First-principles data

Formula; System; Method; Remark; Result
Si(111) whose top-layer Si atoms each carry one F; etch step (*Si)3SiF + CF3(g) → (*Si)2SiF(CF3) + *Si• (CF3• breaking the Si-Si back bond), 1.15 nm² surface cell; HSE06-D3(BJ)//r2SCAN+rVV10 with a ωB97M-V cluster correction; "not checked against measurements; its electronic state is in doubt"; reaction energy (from the separated reactants to the product) -0.07 eV
amorphous Si2N2O substrate exposing 1.7 NH2, 3.4 OH and 3.4 NH sites per square nanometer; reaction N-H* + B2H6 → N-B2H5* + H2, 1.18 nm² supercell; r2SCAN+rVV10; "not checked against measurements; its edge-sharing tetrahedra may be unusually reactive; one patch of a glass that a learned potential made; other bonds change too; the slab has a lower form"; "reaction energy (from the separated reactants to the adsorbed products) -0.72 eV; reaction energy (from the separated reactants to the separated products) -0.66 eV; desorption energy of the gaseous product 0.06 eV"
clean Si(001)-(2×1) under +1.5% biaxial strain; "reaction Ge (second layer) + Si (top layer) → Ge (top layer) + Si (second layer) (direct exchange between the top two layers; the two bonded atoms swap places directly, with no adatom or vacancy to help), 2.44 nm² surface cell"; r2SCAN+rVV10; "not checked against measurements; a bare dimer is flat rather than buckled in some state; on this stretched face a flat dimer may be lower"; reaction energy -0.31 eV
SiH4* + Cl* → SiH3* + HCl* on NiSi(111) (Ni/Si termination); -; r2SCAN+rVV10//rev-vdW-DF2; not checked against measurements; reaction energy (each species adsorbed separately) 0.73 eV
surface reaction CH3_ads → CH2_ads + H_ads on HfN(100), Hf/N termination; -; optB88-vdW//rev-vdW-DF2; "not checked against measurements; the program warned about an electronic state"; reaction energy (each species adsorbed separately) 0.63 eV
reaction Ru(EtCp)(dmpd)* → Ru(EtCp)* + dmpd* on Ru(10-11); dmpd: 2,4-dimethylpentadienyl; r2SCAN+rVV10//rev-vdW-DF2; this method puts whole depositions too far uphill; reaction energy (each species adsorbed separately) -3.63 eV
the reaction Mo(cyclo[C(CHCH3)CHCHCHCHCH])* → Mo* + cyclo[C(CHCH3)CHCHCHCHCH]* on Mo(110); -; r2SCAN+rVV10//rev-vdW-DF2; this method puts whole depositions too far uphill; reaction energy (each species adsorbed separately) -0.16 eV
dissociation of adsorbed SiClF into adsorbed SiF and Cl on Si/Ti-terminated C54 TiSi2(131) (a < b < c setting); -; rev-vdW-DF2; not checked against measurements; reaction energy (each species adsorbed separately) -0.40 eV
α-cristobalite SiO2(101) surface with 4.9 NH2 groups per nm²; reaction N-H* + MoCl5 → N-MoCl4* + HCl, 1.63 nm² supercell; rev-vdW-DF2//r2SCAN+rVV10; "not checked against measurements; the slab has a lower form; the surface is metastable, as it has a lower form"; "reaction energy (from the separated reactants to the separated products) -0.35 eV; reaction energy (from the separated reactants to the separated products, with the surface annealed) -0.97 eV"
clean (111) facet of Cu; "reaction HfCp(NMe2)3 → C11H22HfN3* + H* (by C-H scission; HfCp(NMe2)3 = (cyclopentadienyl)tris(dimethylamido)hafnium) at a full inhibitor layer of pivalic acid (bound by tBuCOOH → C5H9O2* + ½ H2; 3.4 per nm²), 1.48 nm² supercell"; rev-vdW-DF2//r2SCAN+rVV10; "not checked against measurements; a product has no bond to the surface, and might desorb; the inhibitors move aside, over an unknown barrier"; reaction energy (from the separated reactants to the adsorbed products) 0.62 eV
phosphosilicate glass with one P to eight Si (modelled as Si32P4O74); reaction P-O + H2 → P-H + H-O of one molecule with one P-O bond, at one 1.55 Å bond picked as typical, with the attacked P bonded to 4 O, and the leaving O to 1 P and 1 Si at an angle of 145° to the bond; r2SCAN+rVV10; "this method missed its lab check on reaction energies; the glass is a bond-switching model"; reaction energy (from the free gas and the empty glass, negative if favourable) 0.42 eV
otherwise adsorbate-free Ge0.875Sn0.125(001) 2×1 surface, epitaxially strained to Ge (−1.9%); reaction H* + H* → H2(g) (recombinative desorption) at neighbouring atoms of two dimers in one row (Ge-H and Ge-H), 2.56 nm² surface cell; r2SCAN+rVV10; "not checked against measurements; a state with two lone dangling bonds may have a lower, spin-polarized form; one random arrangement of the alloy"; "reaction energy (to the separated products) 1.08 eV; reaction energy (to the adsorbed products, before desorption) 1.01 eV; desorption energy of the gaseous product 0.07 eV"
the reaction Nb(CH3)3Cl2* + SiI3* → Nb(CH3)3Cl* + SiClI3* on Si-terminated NbSi2(10-12); -; RPBE//rev-vdW-DF2; this method puts whole depositions too far uphill; reaction energy (each species adsorbed separately) 0.20 eV
COOH(a) → CO(a) + OH(a) on the (110) face of CsCl-prototype RuSi terminated by both Ru and Si; -; RPBE//rev-vdW-DF2; not checked against measurements; reaction energy (each species adsorbed separately) -1.09 eV
surface step CH3OH* + O* → CH3O* + OH* on the (110) face of tungsten; -; optB88-vdW//rev-vdW-DF2; not checked against measurements; reaction energy (each species adsorbed separately) -0.19 eV
reaction MoO2Br2* + Si* → MoO2Br* + SiBr* on Si-terminated tetragonal MoSi2(112) precovered with 12.1 O per nm²; surface cell area 1.24 nm²; r2SCAN+rVV10//rev-vdW-DF2; "this method puts whole depositions too far uphill; the surface itself rearranges; the layer rearranges into a higher form than its reference, and a lower one may exist; it may split as it lands; the layer has a lower arrangement that the search missed; may include a further rebuilding of the surface"; reaction energy (each species adsorbed separately) 0.66 eV
surface reaction SiN(CH3)2* + H* → HN(CH3)2* + Si* on the Si-terminated Mo5Si3(110) surface; -; rev-vdW-DF2; not checked against measurements; reaction energy (each species adsorbed separately) 0.83 eV
a-InGaZnO4 (6.9 OH/nm²); "reaction [C6H6N]* + MoO2Cl2 → Cl* + [C6H6N]MoO2Cl at a full inhibitor layer of aniline (bound by aniline + OH* → C6H6N* + H2O; 4.3 per nm²), less one molecule per cell,, 1.16 nm² supercell"; optB88-vdW//r2SCAN+rVV10; "not checked against measurements; in the adsorbed product the ligand only bridges to the surface; one patch of a glass that a learned potential made; the slab has a lower form"; reaction energy (from the separated reactants to the adsorbed products) -0.46 eV
MoO(NH3)Cl4* → MoO(HCl)(NH2)Cl3* on the Mo/N-terminated β-Mo2N(001) surface; -; r2SCAN+rVV10//rev-vdW-DF2; "this method puts whole depositions too far uphill; may include the slab's own magnetism"; reaction energy (each species adsorbed separately) 1.74 eV
TiNCl3* → TiNCl2* + Cl* on N/Ti-terminated TiN(100); -; optB88-vdW//rev-vdW-DF2; this method puts whole depositions too far uphill; reaction energy (each species adsorbed separately) 0.30 eV
the reaction CH3CH(CH3)NH* → CH3CH(CH3)N* + H* on Al-terminated θ-CuAl2(001); -; r2SCAN+rVV10//rev-vdW-DF2; not checked against measurements; reaction energy (each species adsorbed separately) -0.01 eV
surface reaction AlF(ads) → Al(ads) + F(ads) on Al/Ir-terminated IrAl(110); -; RPBE//rev-vdW-DF2; this method puts whole depositions too far uphill; reaction energy (each species adsorbed separately) 1.74 eV
elementary step CH3CH* → CH3C* + H* on the Si-terminated (210) surface of HfSi (cell with b < c < a); -; rev-vdW-DF2; not checked against measurements; reaction energy (each species adsorbed separately) 0.40 eV
Nb(110) with a terrace F coverage of 3.3 nm⁻²; etch step *NbF3 + *F → NbF4(g) (the Nb is an adatom, and takes F from the terrace), 1.23 nm² surface cell; rev-vdW-DF2//r2SCAN+rVV10; "not checked against measurements; the initial surface has a lower form; the open-shell product is less sure"; reaction energy (to the separated products) 3.20 eV